Calculated properties

[HSE] B in place of Ge or Si at the interface of C49-TiSi2(010) on Si0.5Ge0.5(001), 1.62×10¹⁴ per cm² (remark: another sort of site lies lower; the Fermi level reaches a band edge; an idealized interface; the same calculation in r2SCAN failed its lab check): electron Schottky barrier height shift, doped minus undoped = 0.50 eV
[r²SCAN] Ga-for-Ge/Si substitution at the C49-phase TiSi2(010)/Si0.5Ge0.5(001) interface, incorporated dose: 1.62x10^14 at/cm2 (remark: a nearly equal site gives another shift; the Fermi level reaches a band edge; an idealized interface; this method failed its lab check): electron Schottky barrier height shift, doped minus undoped = 0.20 eV
[HSE] Ge in place of Si at the interface of Ti5Si3(0001) on Si(111), 1.95×10¹⁴ per cm² (remark: another sort of site lies lower; an idealized interface; the same calculation in r2SCAN failed its lab check): electron Schottky barrier height shift, doped minus undoped = -0.02 eV
[r²SCAN] interfacial bismuth impurity on silicon lattice sites, WSi2(110) on Si(001), incorporated dose: 1.12x10^14 at/cm2 (remark: an idealized interface; this method failed its lab check): electron Schottky barrier height shift, doped minus undoped = -0.12 eV
[HSE] Al segregated on the Si site at the C49-TiSi2(010)/Si(001) contact interface, incorporated dose: 1.69x10^14 at/cm2 (remark: a nearly equal site gives another shift; an idealized interface; the same calculation in r2SCAN failed its lab check): electron Schottky barrier height shift, doped minus undoped = 0.26 eV
[r²SCAN] Ir-for-Ni substitution at the NiSi0.5Ge0.5(010)/Si0.5Ge0.5(001) interface, incorporated dose: 1.62x10^14 at/cm2 (remark: the Fermi level reaches a band edge; an idealized interface; this method failed its lab check): electron Schottky barrier height shift, doped minus undoped = 0.02 eV
[r²SCAN] interfacial silicon impurity on germanium lattice sites, NiGe(010) on Ge(001), incorporated dose: 1.55x10^14 at/cm2 (remark: the Fermi level reaches a band edge; an idealized interface; this method failed its lab check): electron Schottky barrier height shift, doped minus undoped = 0.00 eV
[HSE] interfacial nitrogen impurity on silicon lattice sites, WSi2(110) on Si(001), incorporated dose: 1.12x10^14 at/cm2 (remark: another sort of site lies lower; a coarse k-mesh; an idealized interface; the same calculation in r2SCAN failed its lab check): electron Schottky barrier height shift, doped minus undoped = 0.14 eV
[HSE] interfacial Al_In in TiN(001)/InP(001), incorporated dose: 1.43x10^14 at/cm2 (remark: the Fermi level reaches a band edge; a coarse k-mesh; an idealized interface; the same calculation in r2SCAN failed its lab check on Si and Ge): electron Schottky barrier height shift, doped minus undoped = 0.02 eV
[r²SCAN] interfacial Te_N in ZrB2(0001)/GaN(0001), incorporated dose: 0.71x10^14 at/cm2 (remark: carriers limit the shift; an idealized interface; this method failed its lab check on Si and Ge): electron Schottky barrier height shift, doped minus undoped = -0.09 eV
[r²SCAN] Sn in place of Si at the interface of NiSi(001) on Si(001), 1.12×10¹⁴ per cm² (remark: an idealized interface; this method failed its lab check): electron Schottky barrier height shift, doped minus undoped = -0.03 eV
[HSE] Te_N at the Pt(311)/GaN(10-10) interface, incorporated dose: 2.02x10^14 at/cm2 (remark: a lone dopant may differ; an idealized interface; the same calculation in r2SCAN failed its lab check on Si and Ge): electron Schottky barrier height shift, doped minus undoped = -0.34 eV
[r²SCAN] tellurium replacing silicon at the interface between NiSi2(001) and Si(001), incorporated dose: 1.69x10^14 at/cm2 (remark: the Fermi level reaches a band edge; a lone dopant may differ; an idealized interface; this method failed its lab check): electron Schottky barrier height shift, doped minus undoped = -0.20 eV
[r²SCAN] O_i at the CoSi2(110)/Si(110) interface, incorporated dose: 1.59x10^14 at/cm2 (remark: an idealized interface; this method failed its lab check): electron Schottky barrier height shift, doped minus undoped = -0.01 eV
[r²SCAN] Zr_Ga at the Pt(110)/β-Ga2O3(100) interface, incorporated dose: 1.89x10^14 at/cm2 (remark: a lone dopant may differ; an idealized interface; this method failed its lab check on Si and Ge): electron Schottky barrier height shift, doped minus undoped = -0.07 eV
[r²SCAN] interfacial La_Co in CoSi2(001)/Si0.5Ge0.5(001), incorporated dose: 0.81x10^14 at/cm2 (remark: another sort of site lies lower; an idealized interface; this method failed its lab check): electron Schottky barrier height shift, doped minus undoped = -0.02 eV
[HSE] interstitial O at the CoSi2(001)/Si0.5Ge0.5(001) interface, incorporated dose: 1.62x10^14 at/cm2 (remark: an idealized interface; the same calculation in r2SCAN failed its lab check): electron Schottky barrier height shift, doped minus undoped = 0.06 eV
[r²SCAN] S-for-N substitution at the HfN(111)/GaN(0001) interface, incorporated dose: 0.71x10^14 at/cm2 (remark: carriers limit the shift; includes band bending; an idealized interface; this method failed its lab check on Si and Ge): electron Schottky barrier height shift, doped minus undoped = -0.04 eV
[HSE] Pt dopant on the interfacial Sc site of the ScSi(010)/Si(001) contact, incorporated dose: 1.69x10^14 at/cm2 (remark: another sort of site lies lower; the Fermi level reaches a band edge; an idealized interface; the same calculation in r2SCAN failed its lab check): electron Schottky barrier height shift, doped minus undoped = 0.16 eV
[r²SCAN] carbon replacing silicon at the interface between type-A CoSi2(111) and Si(111), incorporated dose: 0.65x10^14 at/cm2 (remark: another sort of site lies lower; an idealized interface; this method failed its lab check): electron Schottky barrier height shift, doped minus undoped = 0.00 eV
[r²SCAN] B in place of Si at the interface of ScSi(010) on Si(001), 0.42×10¹⁴ per cm² (remark: another sort of site lies lower; a nearly equal site gives another shift; the Fermi level reaches a band edge; an idealized interface; this method failed its lab check): electron Schottky barrier height shift, doped minus undoped = 0.00 eV
[r²SCAN] Cl as an interstitial at the interface of Ti5Si3(0001) on Si0.5Ge0.5(111), 0.63×10¹⁴ per cm² (remark: an idealized interface; this method failed its lab check): electron Schottky barrier height shift, doped minus undoped = -0.01 eV
[r²SCAN] W in place of Ti at the interface of TiSi(001) on Si(111), 0.49×10¹⁴ per cm² (remark: an idealized interface; this method failed its lab check): electron Schottky barrier height shift, doped minus undoped = -0.04 eV
[r²SCAN] Al in place of Ge or Si at the interface of C49-TiSi2(010) on Si0.5Ge0.5(001), 1.62×10¹⁴ per cm² (remark: a nearly equal site gives another shift; the Fermi level reaches a band edge; an idealized interface; this method failed its lab check): electron Schottky barrier height shift, doped minus undoped = 0.22 eV
[HSE] B in place of Si at the interface of CoSi2(111) on Si(111), type B, 1.95×10¹⁴ per cm² (remark: another sort of site lies lower; the Fermi level reaches a band edge; a lone dopant may differ; an idealized interface; the same calculation in r2SCAN failed its lab check): electron Schottky barrier height shift, doped minus undoped = 0.45 eV
[r²SCAN] B in place of Si at the interface of PdSi(001) on Si(111), 0.65×10¹⁴ per cm² (remark: the Fermi level reaches a band edge; an idealized interface; this method failed its lab check): electron Schottky barrier height shift, doped minus undoped = 0.17 eV
[r²SCAN] gold contact on GaAs, Au(001)/GaAs(001), with silicon on the gallium site at the interface, incorporated dose: 0.78x10^14 at/cm2 (remark: an idealized interface; this method failed its lab check on Si and Ge): electron Schottky barrier height shift, doped minus undoped = -0.06 eV
[HSE] In segregated on the Si site at the C49-TiSi2(021)/Si(110) contact interface, incorporated dose: 1.19x10^14 at/cm2 (remark: a lone dopant may differ; an idealized interface; the same calculation in r2SCAN failed its lab check): electron Schottky barrier height shift, doped minus undoped = -0.12 eV
[HSE] interstitial H at the type-A CoSi2(111)/Si(111) interface, incorporated dose: 1.95x10^14 at/cm2 (remark: an idealized interface; the same calculation in r2SCAN failed its lab check): electron Schottky barrier height shift, doped minus undoped = 0.06 eV
[HSE] Cu_i at the NiGe(001)/Ge(001) interface, incorporated dose: 1.03x10^14 at/cm2 (remark: another sort of site lies lower; the Fermi level reaches a band edge; a coarse k-mesh; an idealized interface; the same calculation in r2SCAN failed its lab check): electron Schottky barrier height shift, doped minus undoped = -0.05 eV
[HSE] H interstitial at the Ti(0001)/4H-SiC(0001) interface, incorporated dose: 3.05x10^14 at/cm2 (remark: an idealized interface; the same calculation in r2SCAN failed its lab check on Si and Ge): electron Schottky barrier height shift, doped minus undoped = -0.04 eV
[r²SCAN] B in place of Si at the interface of NiSi(212) on Si(001), 1.69×10¹⁴ per cm² (remark: the Fermi level reaches a band edge; an idealized interface; this method failed its lab check): electron Schottky barrier height shift, doped minus undoped = 0.17 eV